Hf2VAu [P4/mmm] was studied in WC, where its formation energy from the elements equals -0.3 eV per atom.
Hf2S3Se [Pm] (-2.25% biaxial strain in the (100) plane) was studied in rVV10, where its cell volume per atom equals 23 Å³ per atom.
Within GFN1-xTB (tight binding), rhombohedral Pb₄SnTe₅ [R3̄m] (-2% biaxial strain in the (0001) plane) is found to have an E(ε) − E(0) of 5.142 meV per atom and a mean in-plane stress (negative in compression) of -1.363 GPa.
Ga5PAs4 [I-4] was studied in PET-OMAD-S (machine-learned potential), where its lowest Γ-point phonon frequency excluding acoustic modes (imaginary reported as negative) equals 84.23 1/cm, its average lattice thermal conductivity at 300 K equals 24.56 W/(m·K), its 300 K lattice thermal conductivity (LTC) transverse to the c axis equals 24.86 W/(m·K), its lattice contribution to the c-axis thermal conductivity at 300 K equals 23.98 W/(m·K) and its isotropic average of the lattice thermal conductivity tensor at 300 K in the absence of isotopic disorder equals 24.87 W/(m·K). In the lab, GaP0.2As0.8 (alloy, F-43m) shows a thermal conductivity of 0.2 W/(cm K), or 20 W/(m K) (polycrystal, 273 K, Te-, Se- or Si-doped, n = 2-4e18 cm-3).
rhombohedral MnRu₂Sn [R3̄m] was studied in DFT (PBEsol), where its total magnetic moment per atom equals 0.0 μB per atom.
Within HISS, orthorhombic Mg₃ZnSe₂Te₂ [Amm2] is found to have a calculated minimum direct band gap of 2.695 eV.
Within DFT (PBEsol), cubic VCu₃ [Pm3̄m] is found to have an elastic tensor component C12 of 137.2 GPa, an elastic tensor component C44 of 81.08 GPa, a max. atomic spin moment ms of 2.068 Bohr magnetons, a direction-averaged Drude plasma frequency of 4.541 eV, an orientation-averaged ρλ product of 9.742 10⁻¹⁶ Ω m² and a Voigt-Reuss-Hill Poisson ratio ν_VRH of 0.350.
Ti2AgCu [P4mm] was studied in HSE06 hybrid DFT, where its calculated band gap equals 0.0 eV.